Calculated properties

fluorinated monoclinic HfO2(001), with 7.6 bridging F per nm², C atom (bonded to O and 2 C; one of 2 alike) of intact adsorbed acetylacetone (enol), coverage 0.95 per nm² by r2SCAN ΔSCF on r2SCAN+rVV10 geometries (remark: not checked against measurements; one of several forms of this termination; the surface is metastable, as it has a lower form) -> initial-state part of the C 1s shift (relative to C bonded to O and 2 C in gaseous Hacac, C-O 1.25 Å, C-C 1.43 to 1.50 Å) 1.81 eV
pristine hexagonal La2O3(0001), C atom (in C4F3; bonded to F and C, and to O of the surface; C-F 1.33 Å, C-C 1.46 Å, C-surface O 1.21 Å) of reacted hexafluorobutadiene (split into 3 × F (on La) and C4F3 (on La and O)), adsorbed at a surface density of 0.83 × 10¹⁴ per cm² by r2SCAN ΔSCF on r2SCAN+rVV10 geometries (remark: not checked against measurements; other products may be lower) -> initial-state part of the C 1s shift (relative to C bonded to 2 F and C in gaseous C4F6) -0.25 eV
bare Al(111), C atom (in C6H7; bonded to 3 H and C) of reacted Pt(MeCp)Me3 (split into C3H9Pt (on Al) and C6H7 (on Al)), coverage 0.91 per nm² by r2SCAN ΔSCF on r2SCAN+rVV10 geometries (remark: not checked against measurements; other products may be lower) -> initial-state part of the C 1s shift (relative to C bonded to 3 H and C in gaseous Pt(MeCp)Me3, after adding the adsorbate-free surface's work function) 0.45 eV
SiO2-covered 4H-SiC(1-100), added C atom (bonded to 3 C at 1.48 to 1.56 Å; 1.0 Å into the 4H-SiC from the interface) at interstitial C (charge -1; spin moment 1 μB; 0.9 Å into the 4H-SiC from the interface) in a stack by PBEsol ΔSCF on HSE06 geometries (remark: atoms' shifts narrowly missed their lab check; one small model of the interface; includes a wider rearrangement of the stack; atoms move off their sites) -> initial-state part of the C 1s shift (relative to the mean line inside the 4H-SiC without the defect) 1.29 eV
hydroxylated α-Al2O3(0001) surface with 15.3 bridging OH groups per nm², C atom (in C2H5Al; bonded to 2 H and Al) of the adsorbed product of the step O-AlMe2* + O → O-AlMe(CH2)* + OH (earlier: AlMe3 monomer binds at O-H and loses Me as CH4), adsorbed at a surface density of 0.73 × 10¹⁴ per cm² by r2SCAN ΔSCF on r2SCAN+rVV10 geometries (remark: not checked against measurements; the product may have lower forms; about the mean of a spin-split line) -> initial-state part of the C 1s shift (relative to C bonded to 3 H and Al in gaseous AlMe3) -0.38 eV
monoclinic zirconia (P2_1/c, #14), Nb–C defect pair (Nb_{Zr}–C_{O}), charge -1, on the O site with 4 Zr at 2.15 to 2.27 Å, atom: C with 1 Nb at 1.93 Å and 3 Zr at 2.20 to 2.28 Å, part of the defect by r2SCAN ΔSCF (remark: such values missed their lab check) -> initial-state part of the C 1s shift (relative to interstitial C at charge +4) -9.59 eV
clean TiN(100) surface, C atom (bonded to 3 H and Zn; one of 2 alike) of intact adsorbed ZnMe2, adsorbed at a surface density of 0.86 × 10¹⁴ per cm² by r2SCAN ΔSCF on r2SCAN+rVV10 geometries (remark: not checked against measurements) -> initial-state part of the C 1s shift (relative to C bonded to 3 H and Zn in gaseous ZnMe2, after adding the adsorbate-free surface's work function) -0.11 eV
Si0.5Ge0.5(100)-(2×1), with one Cl on each dimer atom, C atom (in C5H5; bonded to 2 C, and to Si of the surface) of reacted MgCp2 (turned into C10H10ClMg (with Cl from the slab, on Cl and Si)), coverage 0.82 per nm² by r2SCAN ΔSCF on r2SCAN+rVV10 geometries (remark: not checked against measurements; one random arrangement of the alloy; other products may be lower) -> initial-state part of the C 1s shift (relative to C bonded to H, 2 C and Mg in gaseous MgCp2) 1.47 eV